hybrid DFT (HSE06) gives Zn8S6TeSe (Pm, #6) (remark: doubtful: it includes the strain energy of another functional's geometry) a ΔH_mix relative to Zn4S3Te (R3m) and Zn4S3Se (R3m) of 1.522 meV per atom.